PW91 predicts that SiO<sub>2</sub> (silicon(IV) oxide) (space group I4<sub>1</sub>/amd, tetragonal) (remark: doubtful: it includes the strain energy of another functional's geometry) has a total energy with respect to the rutile-type structure of 47.40 meV per atom. rSCAN gives rutile tin(IV) oxide (starting from orthorhombic Pnnm) a total energy with respect to the rutile-type structure of 0.000 meV per atom.